First-principles data

| formula | symmetry | system | functional | remark | result | experimental value |
|---|---|---|---|---|---|---|
| Ga2TeSe | P3m1 | sheet, 1 layer | HSE06@PBE | doubtful | ionization potential 5.42 eV | - |
| KNaTaAsO6 | F-43m | - | HSE06 | - | theoretical energy band gap 3.65 eV | - |
| brookite TiO2(010) surface | Pbca | 4.6 Å film | LDA | - | electron affinity (EA) 5.16 eV | TiO2 (phase not stated): electron affinity = 4.1 eV (from conduction band minimum versus vacuum) |
| Ti6Ni16Ge7 | Fm-3m | neutral germanium vacancy (site 2 of 2), 29-atom cell, from the pure elements | PBE | doubtful: it includes the strain energy of another functional's geometry | defect formation enthalpy ΔH_f 1.67 eV | - |
| PtBi2 | I4/mmm | (100) surface, 6.8 Å film | PBEsol | - | specific surface energy 0.70 J m⁻² | - |
| NbSeTe | P63mc | two-dimensional crystal, 3 layers | rev-vdW-DF2 | doubtful | E_vac − E_F 5.42 eV | - |
| TiMoN2O2 | C2/m | - | PBEsol | - | Debye temperature from elastic constants 552.1 K | - |
| AgCuGa2O4(11-20) surface | P-6m2 | 7.5 Å film | PBE | - | theoretical smallest direct gap 0.411 eV | - |
| Ga2AlN3(010) surface | Imm2 | 4.7 Å film | PBE+D3(BJ) | doubtful: it includes the strain energy of another functional's geometry | specific surface energy 2.35 J m⁻² | - |
| Ge2STe(010) surface | Cm | 4.0 Å film | LDA | doubtful: it includes the strain energy of another functional's geometry | specific surface energy 0.36 J m⁻² | - |
| WMoN2 | Pmc21 | Nb substituting for Mo, 1 in 8 | r2SCAN | - | cell length a 2.866 Å; b-axis lattice constant 5.019 Å; cell parameter along the c axis 5.660 Å; mean distance between the dopant and its 6 nearest neighbours 2.222 Å; relative variation of the volume per atom 0.594 % | - |
| SrAuSi3 | I4mm | under +0.75% of biaxial strain in the (001) plane (on the ordered crystal's own axes) | WC | - | electronic density of states near the Fermi level (within about 0.4 eV) 0.258 states/eV per atom | - |
| PtNi2Si6(11-20) surface | P-3m1 | 7.9 Å film | PBE | - | E_vac − E_F 4.70 eV | - |
| WMoGe2Si2 | Amm2 | - | PBE | - | volume 14.5 Å3/atom | - |
| β-brass (CuZn) | Pm-3m | (110) surface, 6.2 Å film | optB88-vdW | - | electronic density of states near the Fermi level (within about 0.2 eV) 0.364 states/eV per atom | - |
| CoNiAl2(110) surface | P4/mmm | 4.1 Å film | PBE | - | specific surface energy 1.88 J m⁻² | - |